{"compound": "rhombohedral ScNbC2", "space_group": "No. 166", "system": "+1% biaxial strain in (0001), no Poisson relaxation", "method": "SevenNet-0 (machine-learned potential)", "elastic strain energy [meV per atom]": 3.922, "half-trace of the in-plane stress tensor (compression negative) [GPa]": 5.023}
{"compound": "zincblende gallium nitride", "space_group": "No. 216", "system": "+2.25% uniaxial strain parallel to [001]", "method": "GFN1-xTB (tight binding)", "elastic strain energy [meV per atom]": 2.048, "uniaxial tensile stress (negative in compression) [GPa]": 2.276}
{"compound": "Pb3Sn2S5", "space_group": "C2/m", "system": "+2.25% shear strain between [100] and [010]", "method": "LDA", "elastic strain energy [meV per atom]": 0.795, "shear stress σs [GPa]": 0.456}
{"compound": "Sc2Ge2Te5", "space_group": "P-3m1", "system": "-1.6% biaxial strain in the (10-10) plane", "method": "rev-vdW-DF2", "elastic strain energy [meV per atom]": 3.696, "half-trace of the in-plane stress tensor (compression negative) [GPa]": -1.303}
{"compound": "wurtzite magnesium telluride", "system": "-3.6% biaxial strain in (0001), no Poisson relaxation", "method": "GGA-PBE", "elastic strain energy [meV per atom]": 23.73, "half-trace of the in-plane stress tensor (compression negative) [GPa]": -3.275}
{"compound": "monoclinic cadmium metastannate", "space_group": "No. 12", "system": "-2.4% equibiaxial strain in (001)", "method": "MACE-MPA-0 (machine-learned potential)", "elastic strain energy [meV per atom]": 6.659, "half-trace of the in-plane stress tensor (compression negative) [GPa]": -2.860}
{"compound": "hexagonal ordered Sn0.25Si0.25Ge0.5", "space_group": "No. 186", "system": "-0.8% equibiaxial strain in (0001)", "method": "MACE-MPA-0 (machine-learned potential)", "elastic strain energy [meV per atom]": 1.282, "half-trace of the in-plane stress tensor (compression negative) [GPa]": -1.016}
{"compound": "tetragonal ZrSi4GeN8", "space_group": "No. 82", "system": "+0.8% equibiaxial strain in (001)", "method": "r²SCAN", "elastic strain energy [meV per atom]": 0.976, "half-trace of the in-plane stress tensor (compression negative) [GPa]": 1.949}
{"compound": "monoclinic TiMo7", "space_group": "No. 12", "system": "-3% uniaxial strain parallel to [001]", "method": "EAM (force field)", "elastic strain energy [meV per atom]": 13.74, "uniaxial tensile stress (negative in compression) [GPa]": -9.689}
{"compound": "Mg2SO", "space_group": "P4/mmm", "system": "+1% biaxial strain in the (001) plane, other dimensions held", "method": "BLYP", "elastic strain energy [meV per atom]": 1.950, "half-trace of the in-plane stress tensor (compression negative) [GPa]": 2.065}
{"compound": "w-boron nitride", "system": "uniaxially strained by +2% along [1-100], zero transverse strain", "method": "GGA-PBEsol", "elastic strain energy [meV per atom]": 6.816, "uniaxial tensile stress (negative in compression) [GPa]": 18.11}
{"compound": "trigonal Ta2W2Se5Te3", "space_group": "No. 156", "system": "+4.5% biaxial strain in (0001), no Poisson relaxation", "method": "rev-vdW-DF2", "elastic strain energy [meV per atom]": 49.47, "half-trace of the in-plane stress tensor (compression negative) [GPa]": 7.080}
{"compound": "hexagonal Ta3SnS6", "space_group": "No. 193", "system": "-0.8% equibiaxial strain in (11-20)", "method": "GGA-PBEsol", "elastic strain energy [meV per atom]": 1.386, "half-trace of the in-plane stress tensor (compression negative) [GPa]": -1.260}
{"compound": "rhombohedral sodium yttrium fluoride", "space_group": "No. 166", "system": "+1.5% uniaxial strain parallel to [0001]", "method": "GGA-PBE", "elastic strain energy [meV per atom]": 0.365, "uniaxial tensile stress (negative in compression) [GPa]": 0.814}
{"compound": "3C-SiC", "space_group": "F-43m", "system": "+1.5% uniaxial strain along [110], other dimensions held", "method": "PET-MAD-S 1.6+D3(BJ) (machine-learned potential)", "elastic strain energy [meV per atom]": 3.275, "uniaxial tensile stress (negative in compression) [GPa]": 6.819}
{"compound": "SnGe3Te4", "space_group": "Cm", "system": "-1% biaxial strain in the (001) plane", "method": "GGA-PBEsol", "remark": "doubtful: this method may have relaxed the cell to another structure than the given one", "elastic strain energy [meV per atom]": 1.085, "half-trace of the in-plane stress tensor (compression negative) [GPa]": -0.468}
{"compound": "rocksalt lithium bromide", "space_group": "No. 225", "system": "strained +5.4% in shear between [001] and [110]", "method": "GGA-PBEsol", "elastic strain energy [meV per atom]": 3.568, "shear stress σs [GPa]": 1.067}
{"compound": "orthorhombic W2Nb3", "space_group": "No. 69", "system": "+2% equibiaxial strain in (001)", "method": "MACE-MPA-0 (machine-learned potential)", "elastic strain energy [meV per atom]": 11.99, "half-trace of the in-plane stress tensor (compression negative) [GPa]": 5.148}
{"compound": "monoclinic CoPt7Ni6", "space_group": "No. 12", "system": "+1.5% uniaxial strain parallel to [001]", "method": "EAM (force field)", "elastic strain energy [meV per atom]": 1.221, "uniaxial tensile stress (negative in compression) [GPa]": 2.083}
{"compound": "orthorhombic Sc2Ta2GaAs", "space_group": "No. 22", "system": "+1.6% equibiaxial strain in (010)", "method": "GGA-PBE", "elastic strain energy [meV per atom]": 6.134, "half-trace of the in-plane stress tensor (compression negative) [GPa]": 3.292}
{"compound": "orthorhombic SrScSn2Si2", "space_group": "No. 38", "system": "-0.5% equibiaxial strain in (001)", "method": "LDA", "remark": "doubtful", "elastic strain energy [meV per atom]": 0.438}
{"compound": "monoclinic Ti2HfMoC4", "space_group": "No. 10", "system": "+3.6% uniaxial strain parallel to [001]", "method": "PET-OMat-S (machine-learned potential)", "elastic strain energy [meV per atom]": 18.20, "uniaxial tensile stress (negative in compression) [GPa]": 14.80}
{"compound": "Cs2TiF6", "space_group": "P-3m1", "system": "-1.2% uniaxial strain along [1-100]", "method": "PET-OMat-S+D3(BJ) (machine-learned potential)", "elastic strain energy [meV per atom]": 0.320, "uniaxial tensile stress (negative in compression) [GPa]": -0.447}
{"compound": "rock-salt SnP", "space_group": "Fm-3m", "system": "+4.5% uniaxial strain along [001], other dimensions held", "method": "PET-MAD-S 1.6 (machine-learned potential)", "elastic strain energy [meV per atom]": 17.25, "uniaxial tensile stress (negative in compression) [GPa]": 5.511}
{"compound": "eta-AuSn4", "space_group": "No. 68", "system": "-2.25% biaxial strain in (001), no Poisson relaxation", "method": "GGA-PBEsol", "remark": "doubtful", "elastic strain energy [meV per atom]": 13.23}
{"compound": "tetragonal Fe5Pt3Ni2", "space_group": "No. 123", "system": "-0.75% uniaxial strain parallel to [100]", "method": "PET-OMat-S (machine-learned potential)", "elastic strain energy [meV per atom]": 0.647, "uniaxial tensile stress (negative in compression) [GPa]": -2.252}
{"compound": "tetragonal VCoNiSi6", "space_group": "No. 107", "system": "+3% biaxial strain in (001), no Poisson relaxation", "method": "MACE-MPA-0 (machine-learned potential)", "elastic strain energy [meV per atom]": 21.68, "half-trace of the in-plane stress tensor (compression negative) [GPa]": 7.834}
{"compound": "tetragonal Ir2Pd", "space_group": "No. 139", "system": "-1.6% equibiaxial strain in (001)", "method": "SCAN", "remark": "doubtful", "elastic strain energy [meV per atom]": 12.04}
{"compound": "monoclinic W3MoS2Se6", "space_group": "No. 6", "system": "+3% uniaxial strain parallel to [010]", "method": "GFN1-xTB (tight binding)", "elastic strain energy [meV per atom]": 8.043, "uniaxial tensile stress (negative in compression) [GPa]": 4.482}
{"compound": "cubic lead iron tantalate", "space_group": "No. 225", "system": "+1% uniaxial strain parallel to [111]", "method": "SevenNet-l3i5 (machine-learned potential)", "remark": "not the ground state", "elastic strain energy [meV per atom]": 0.822, "uniaxial tensile stress (negative in compression) [GPa]": 1.994}
{"compound": "trigonal In3P2As", "space_group": "No. 156", "system": "-1.5% biaxial strain in (0001), no Poisson relaxation", "method": "SevenNet-l3i5 (machine-learned potential)", "elastic strain energy [meV per atom]": 5.481, "half-trace of the in-plane stress tensor (compression negative) [GPa]": -2.234}
{"compound": "monoclinic Li2TaNbO6", "space_group": "No. 5", "system": "+2% biaxial strain in (100), no Poisson relaxation", "method": "SevenNet-0 (machine-learned potential)", "elastic strain energy [meV per atom]": 4.219, "half-trace of the in-plane stress tensor (compression negative) [GPa]": 2.613}